Calculated properties

crystal & symmetry & method & remark & photon energy at which the direct absorption coefficient reaches 1 μm⁻¹ [eV] & computed E_onset − Eg [eV] & photon energy at which the direct absorption coefficient reaches 10 μm⁻¹ [eV] & coefficient of direct absorption for 589 nm light [per μm] & ideal solar cell efficiency η (thickness L = 0.5 μm, direct absorption) [%] \\
\hline
C3H6N4O3 & C2/c & r²SCAN+rVV10 shifted to the HSE06 gap & - & 5.89 & 0.02 & 6.20 & 0.00 & 0.0 \\
SmGdO2Se & P3m1 & r²SCAN shifted to the HSE06 gap & 4f levels left out & 4.00 & 0.84 & 4.57 & 0.00 & 0.2 \\